DFT results

Within harmonic transition-state theory on r2SCAN+rVV10//rev-vdW-DF2, the reaction Mo((CH3)3CN)2(N(CH3)2)* → Mo((CH3)3CN)2* + N(CH3)2* on Mo(110) (remark: the same calculation in rev-vdW-DF2 missed its lab check on barriers; a ligand is bound by another atom than usual) is found to have a log10 of the backward rate constant in s⁻¹ (300 °C, per site at unit coverages) of 0.6.